First-principles data

We ran rev-vdW-DF2 on the MoO(acac)/Mo(111) adsorption system (acac: acetylacetonate) and found that its shortest adsorbate-surface Mo-Mo bond length is 2.51 Å, its shortest interfacial C–Mo bond, adsorbate C to surface Mo is 2.30 Å, its shortest interfacial O–Mo bond, adsorbate O to surface Mo is 2.01 Å, its length of the longest C-C bond within the adsorbed species is 1.52 Å, its d_max(Mo-O) within the adsorbate is 2.16 Å and its d_max(C-O) within the adsorbate is 1.44 Å.